DFT results

r2SCAN+rVV10 run on CoAsS in Pmn21, O substituting for S, 1 in 8 (remark: doubtful: it includes the strain energy of another functional's geometry) finished: energy of substitution = 0.03 eV
r2SCAN+D3(BJ) run on Sr2AgGe2 in C2/m, (001) surface, 9.8 Å film finished: electronic DOS in a window of about ±0.2 eV centered on the Fermi energy = 0.681 states/eV per atom
DFT-PBEsol run on rhombohedral CoCuPt2 in R3m, no. 160, (11-20) face, film 8.0 angstroms in thickness finished: electronic DOS in a window of about ±0.2 eV centered on the Fermi energy = 1.074 states/eV per atom, largest on-site spin moment = 2.021 Bohr magnetons
PBEsol+SOC run on cubic Al2FeRu in Fm-3m, no. 225, (110) face, film 4.1 angstroms in thickness finished: work function = 4.57 eV
DFT-HSE06 run on tetragonal CuInSiTe4 in I-4, no. 82, Se-on-Te substitution (Se_Te), site fraction 1/20 finished: lattice constant a = 6.258 Å, c lattice constant = 11.28 Å, average bond length at the dopant site (3 nearest neighbors) = 2.481 Å, relative change in volume per atom = -0.988 %
DFT-r2SCAN run on rhombohedral LaMgPd4Sc2 in R-3m, no. 166, (11-20) face, film 4.6 angstroms in thickness finished: mean NN distance = 2.619 Å, slab thickness between the outermost nuclei = 3.289 Å, minimum interatomic distance = 2.525 Å
DFT-r2SCAN run on tetragonal B2Fe2N3Y3 in I4/mmm, no. 139, (100) face, film 5.1 angstroms in thickness (remark: doubtful) finished: work function = 3.31 eV
PET-OMat-S (machine-learned potential) run on monoclinic Mo9NiSi6 in C2, no. 5, neutral Ni-on-Mo antisite defect (Ni_Mo) (6-fold site), 32 atoms per supercell, pure elements as reference finished: defect formation energy = -0.79 eV
DFT-PBEsol run on L10 IrTa finished: wavenumber of the lowest-lying optical phonon at the Brillouin zone centre (negative if imaginary) = 126.0 1/cm
DFT-PBEsol run on trigonal AlAs3Ga2 in P3m1, no. 156, neutral Al-on-As antisite defect (Al_As) (site 5 of 6), supercell size: 36 atoms finished: calculated E_LUMO − E_HOMO = 0.000 eV
optB86b-vdW run on tetragonal Ru6TaW in P4/mmm, no. 123 finished: electronic DOS in a window of about ±0.4 eV centered on the Fermi energy = 1.033 states/eV per atom
MS-B86bl run on orthorhombic Ir5Pt in Cmmm, no. 65, (100) face, film 7.7 angstroms in thickness finished: calculated band gap = 0.00 eV
PET-OMat-S (machine-learned potential) run on Sr2Au4Ga3Al in P-4m2, neutral Ga interstitial, 30-atom cell, from the pure elements finished: defect formation energy = 1.13 eV
DFT-r2SCAN run on Ta3Nb5P8 in Cm, neutral P vacancy (site 4 of 8), 32-atom cell, from the pure elements finished: defect formation energy = 4.46 eV
DFT-HSE06 run on Zr7TiN8 in P4/mmm, Hf substituting for Zr (site 2 of 3), 1 in 14 finished: electronic DOS in a window of about ±0.4 eV centered on the Fermi energy = 0.280 states/eV per atom
DFT-HSE06 run on monoclinic Ba4S2Sb in P21/m, no. 11, neutral H interstitial defect (H_i), supercell size: 28 atoms finished: electronic DOS in a window of about ±0.4 eV centered on the Fermi energy = 0.406 states/eV per atom
AM05 run on orthorhombic Cs2PdSeTe in Pmc21, no. 26 finished: ΔHf = -0.81 eV atom⁻¹
DFT-PBEsol run on cubic GeMn2S4 in Fd-3m, no. 227 finished: electronic DOS in a window of about ±0.4 eV centered on the Fermi energy = 0.687 states/eV per atom, spin polarisation near the Fermi level = -40.80 %, largest on-site spin moment = 1.883 Bohr magnetons; vs measured: GeMn2S4 (orthorhombic, Pnma): ordered moment = 4.7 μB (for Mn, 4.2 K)
DFT-r2SCAN run on rhombohedral ordered Cs1.5Na1.5As in R-3m, no. 166, neutral Li interstitial defect (Li_i), 32 atoms per supercell, pure elements as reference finished: defect formation energy = 0.32 eV
DFT-HSE06 run on trigonal CoIrLaO6 in P312, no. 149, (11-20) face, film 5.0 angstroms in thickness finished: largest on-site spin moment = 2.898 Bohr magnetons
HSE06+D3(BJ) run on triclinic ordered Hf0.4Zr0.6Se2 in P-1, no. 2, S-on-Se substitution (S_Se) (site 3 of 5), site fraction 1/20 finished: calculated largest energy gap near the Fermi level = 1.083 eV, calculated E_LUMO − E_HOMO = 1.083 eV
N12 run on trigonal Au2BaLaSn2 in P-3m1, no. 164, (11-20) face, film 9.6 angstroms in thickness finished: work function = 3.19 eV
DFT-PBEsol run on Ni5Pd7, thin film exposing the (100) face, roughly 11 angstroms thick finished: lattice constant a = 2.677 Å, lattice parameter b = 10.69 Å, mean NN distance = 2.523 Å, distance between the outermost atomic planes = 9.263 Å
optB88-vdW run on Ca2Pd9Sb4 in P-3m1 finished: electronic DOS in a window of about ±0.4 eV centered on the Fermi energy = 0.493 states/eV per atom
DFT-PBEsol run on cubic Ba4LaO12Sn3 in Im-3m, no. 229, neutral O-site vacancy (V_O) (next to 1 Sn), 40 atoms per supercell, pure elements as reference finished: defect formation energy = 0.36 eV
TASK run on tetragonal CdPb4S3Se2 in I4mm, no. 107, (100) face, film 6.3 angstroms in thickness finished: work function = 3.68 eV
DFT-r2SCAN run on orthorhombic AgCrSe3Sn in Cmcm, no. 63 finished: lattice constant a = 3.774 Å, lattice parameter b = 14.62 Å, c lattice constant = 10.29 Å, calculated density = 6.031 g/cm³, mean NN distance = 2.582 Å, minimum interatomic distance = 2.534 Å
r2SCAN+D4 run on Ba2P7I in P21/m, neutral P vacancy (site 5 of 5), 40-atom cell, from the pure elements (remark: doubtful: it includes the strain energy of another functional's geometry) finished: defect formation energy = 2.24 eV
PET-MAD-S 1.6 (machine-learned potential) run on tetragonal Pt4Ta in I4/m, no. 87, (100) face, film 12.5 angstroms in thickness finished: γ_surf = 2.51 J/m^2
vdW-DF3-opt2 run on tetragonal PbSe2Sr in P4/mmm, no. 123, (110) face, film 15.4 angstroms in thickness finished: conduction band minimum below the vacuum level = 3.57 eV
DFT-PBEsol run on L21 Ag2InY, (110) face, film 9.7 angstroms in thickness finished: work function = 3.87 eV
DFT (LDA) run on cubic BaFeNbO6Pb in F-43m, no. 216 finished: magnetization M = 0.46 μ_B/atom